DFT results

Compound & Space group & Case & Method & Remark & Result \\
\hline
Mn3Co2Pt3Ni4 & P2/m & +3.38% [100]/[010] shear strain & LDA (VWN) & - & magnetization M 1.19 μB/atom \\
Rh3Te4 & C2/m & - & r2SCAN meta-GGA & - & density of states within about 0.2 eV of the Fermi energy 0.450 states/eV per atom \\
N & P63/mmc & under an applied pressure of 1.5 GPa & HSE06+D3 & - & conduction-band effective mass 1.34 mₑ \\
InGaB4As6 & Cm & uniaxial strain ∥ [001]: -3% & PET-OMat-S (machine-learned potential) & - & volume 17.1 A^3/atom \\
HfZrVS6 & Cm & spins alternating (110) planes & DFT-LDA & - & magnetization M 0.00 μB/atom \\
Al2PAs & P1 & - & DD-RSH-CAM & - & theoretical E_gap 2.10 eV \\
pentaerythritol (C5H12O4) & - & under an applied pressure of 6 GPa & MS2 & - & theoretical E_gap 5.88 eV \\
MgSe2 & Pnnm & - & r2SCAN meta-GGA & - & volume 23.1 A^3/atom \\
Rb4Te3Se & Pm & biaxially strained by +3% in the (001) plane, cell otherwise fixed & r2SCAN meta-GGA & - & hole conductivity effective mass (directional harmonic mean) 0.740 mₑ; total energy per atom referenced to zero strain 6.184 meV per atom; avg. in-plane stress (+ = tension) 0.779 GPa \\
Nb6CoRh & Pm-3 & - & DFT-LDA & doubtful: it includes the strain energy of another functional's geometry & E_f -0.14 eV per atom \\
C10H12Cl2AgN4O2 & P-1 & under an applied pressure of 3 GPa & r²SCAN+D3(BJ) & - & lattice parameter a 3.526 Å; lattice constant b 7.053 Å; unit-cell parameter c 11.43 Å; mass per unit volume 2.358 g cm⁻³; mean NN distance 1.268 Å; shortest center-to-vertex distance in the N coordination polyhedron 1.321 Å \\
MgZnGeSiAs4 & I-4 & uniaxial strain ∥ [110]: +1.2% & DFT (PBEsol) & - & volume 23.1 A^3/atom \\